First-principles data

With rev-vdW-DF2, we obtain for adsorbed SiHCl<sub>3</sub> on tetragonal MoSi<sub>2</sub>(112) (Si termination, 14.5 F/nm² preadsorbed) (1.24 nm² surface supercell) (remark: this method missed its lab check on clean surfaces; the surface itself rearranges; the layer has a lower arrangement that the search missed; may include a further rebuilding of the surface) an adsorption energy ΔE<sub>ads</sub> (exothermic negative) of -0.40 eV and an adsorption energy penalty vs. the clean surface (positive = weaker binding) of 0.00 eV.

Calculations on IrCp(CO)2 adsorbed on Ir(111) precovered with 7.4 O per nm² (1.61 nm² surface supercell) with optB88-vdW//rev-vdW-DF2 (remark: the same calculation in rev-vdW-DF2 missed its lab check on clean surfaces) yield an adsorption energy ΔE<sub>ads</sub> (exothermic negative) of -2.29 eV.